Computed values

* IrAl in Pm, no. 6: LDA density of electronic states g(E) within roughly 0.2 eV on either side of the Fermi level 0.400 states/eV per atom
* HfWZr₂C₄ in Pmmm, no. 47, using the HfWTi₂C₄ cell parameters: r2SCAN+SOC density of electronic states g(E) within roughly 0.2 eV on either side of the Fermi level 0.283 states/eV per atom
* AuSn₂Sb in R-3m, no. 166, (0001)-plane biaxial strain: +1%: HSE06 density of electronic states g(E) within roughly 0.2 eV on either side of the Fermi level 0.402 states/eV per atom, average Fermi velocity 10.72 10⁵ m/s, strain energy 0.961 meV atom⁻¹, mean in-plane stress (negative in compression) 0.565 GPa
* VAl in Cm: PBEsol density of electronic states g(E) within roughly 0.2 eV on either side of the Fermi level 0.744 states/eV per atom, direction-averaged ω_p 2.710 eV, direction-averaged ρλ 17.38 10⁻¹⁶ Ω m²
* TiRh₇ in Fm-3m, no. 225, (001)-plane biaxial strain: +2%: r2SCAN density of electronic states g(E) within roughly 0.2 eV on either side of the Fermi level 0.884 states/eV per atom, strain energy 13.89 meV atom⁻¹, mean in-plane stress (negative in compression) 7.723 GPa
* V₂In in I4/mmm, no. 139, under uniaxial strain of +3% in the [001] direction, other dimensions fixed: r2SCAN density of electronic states g(E) within roughly 0.2 eV on either side of the Fermi level 0.640 states/eV per atom, average Fermi velocity 3.848 10⁵ m/s, direction-averaged ω_p 4.162 eV, Drude plasma frequency for light polarized in the basal plane 4.890 eV, Drude plasma energy ħω_p along the c axis 2.033 eV, direction-averaged ρλ 12.50 10⁻¹⁶ Ω m²
* Rh₃PtGa₂ in P-3m1, no. 164: optB88-vdW+SOC density of electronic states g(E) within roughly 0.2 eV on either side of the Fermi level 0.571 states/eV per atom
* Zr₅Pt₃ in P-4m2, no. 115: HSE06 density of electronic states g(E) within roughly 0.2 eV on either side of the Fermi level 0.562 states/eV per atom, G_VRH 61.35 GPa, E_VRH 163.1 GPa, elastic constant C11 239.3 GPa, elastic constant C12 119.1 GPa, elastic constant C13 99.82 GPa
* NbMo₂ in Fd-3m, no. 227: r2SCAN density of electronic states g(E) within roughly 0.2 eV on either side of the Fermi level 1.132 states/eV per atom, direction-averaged ω_p 3.786 eV, direction-averaged ρλ 9.811 10⁻¹⁶ Ω m²
* ordered Zr₀.₅Hf₀.₅S₁.₅Te₀.₅ in P3m1, no. 156, (0001)-plane biaxial strain: -1%: r2SCAN+rVV10 density of electronic states g(E) within roughly 0.2 eV on either side of the Fermi level 0.235 states/eV per atom, strain energy 2.325 meV atom⁻¹, mean in-plane stress (negative in compression) -1.292 GPa
* NiAl4 in R-3m, on the lattice of AgAl4: PBEsol density of electronic states g(E) within roughly 0.2 eV on either side of the Fermi level 0.425 states/eV per atom
* In₅Cu in P-3m1, no. 164: optPBE-vdW density of electronic states g(E) within roughly 0.2 eV on either side of the Fermi level 0.472 states/eV per atom
* CdSn₂As₂ in R-3m, no. 166: HSE06 density of electronic states g(E) within roughly 0.2 eV on either side of the Fermi level 0.261 states/eV per atom, G_VRH 20.97 GPa, E_VRH 55.68 GPa, elastic constant C11 101.6 GPa, elastic constant C12 39.21 GPa, elastic constant C13 34.14 GPa
* CaLaNi2Si4 in Amm2, +1% biaxial strain in the (100) plane: LDA density of electronic states g(E) within roughly 0.2 eV on either side of the Fermi level 0.433 states/eV per atom
* MgYSn₂ in P4/mmm, no. 123: PBEsol density of electronic states g(E) within roughly 0.2 eV on either side of the Fermi level 0.468 states/eV per atom, average Fermi velocity 6.899 10⁵ m/s
* FeB-type TiSi in Pnma: r2SCAN density of electronic states g(E) within roughly 0.2 eV on either side of the Fermi level 0.275 states/eV per atom